DFT results

Ca2Au2Mg3ZnGa2 (C2) was studied in WC (remark: doubtful: it includes the strain energy of another functional's geometry), where its formation energy equals -0.48 eV/atom.
Within r²SCAN, the (11-20) surface plane of Ga4AlPSb4 (R3m) (8.5 Å thick) is found to have a surface energy of 0.53 J/m2.
Within r²SCAN, Ag_Hg in HgZn2S2Se (P3m1) (1 in every 4 substituted) is found to have a lattice constant a of 3.960 Å, a lattice constant c of 9.890 Å, a mean distance from the doped site to its 4 nearest neighbours of 2.483 Å and a change in volume per atom of -1.248 %.
Rh substituting for Bi in Bi2O2Te (I4/mmm) (1 in 10) was studied in HSE (remark: doubtful: the run may have ended in a false, metastable or unconverged electronic or spin state), where its density of states within about 0.4 eV of the Fermi level equals 0.206 states/eV per atom, its spin polarisation near the Fermi level equals -20.35 %, its net spin moment of the cell equals 1.621 μB and its largest spin moment on one atom equals 0.721 μB.
Within r²SCAN, Ga substituting for Hg (3-fold site) in Cs2Hg3Sn2S8 (P-1) (1 in 6) is found to have a substitution energy of -0.51 eV.
Within PET-OMAD-S (machine-learned potential), In4GaTe4Se (Imm2) is found to have a shear modulus (Hill average) of 17.54 GPa, a Young's modulus (Hill average) of 46.75 GPa, a Poisson's ratio (Hill average) of 0.332, a longitudinal speed of sound in a polycrystal of 3.203 km/s, a transverse speed of sound in a polycrystal of 1.605 km/s and an elastic Debye temperature of 178.1 K.
P_In× (site 2 of 4) in In4Al3P6As (R3m) (42 atoms per supercell) was studied in r²SCAN, where its mean outward shift of the defect site's first shell of neighbours equals -0.088 Å and its largest shift of a host atom equals 0.166 Å.
The (0001) surface plane of IrZn2Ge (P63/mmc) (4.1 Å thick) was studied in v2-sregTM (remark: doubtful), where its work function equals 3.63 eV.
The (100) surface plane of Sr3Zn2Sn2 (Immm) (11.4 Å thick) was studied in GGA-PBEsol, where its density of states within about 0.2 eV of the Fermi level equals 0.689 states/eV per atom.
A (10-10) slab of Mn2Fe3Al4 (thickness: approx. 14 Å, indexing: ordered cell) was studied in optB88-vdW, where its work function equals 4.10 eV.
Fe_Si in silicon(IV) oxide (P6322) (1 in every 12 substituted) was studied in HSE, where its calculated gap between filled and empty levels equals 1.161 eV, its net spin moment of the cell equals 4 μB and its largest spin moment on one atom equals 3.608 μB.
A neutral Rh interstitial in Sc2Rh5P2 (P4/mmm) (36-atom cell, from the pure elements) was studied in HSE (remark: doubtful: it includes the strain energy of another functional's geometry), where its formation energy equals 1.36 eV.